[HSEsol] Cs2AgBF6 in P4/nbm, No. 125: E_form = -2.7 eV atom⁻¹
[DFT (r2SCAN)] BeAlAsTe in R3m: ρ = 4.33 g/cm3, energy relative to the most stable decomposition products = 18 meV atom⁻¹, cohesive energy = 3.66 eV atom⁻¹
[r2SCAN+rVV10] AgMoAsS in R3m, No. 160: theoretical band gap = 0.6 eV
[r2SCAN+rVV10] GaP3N6 in P1, No. 1: volume per atom = 11 Å³/atom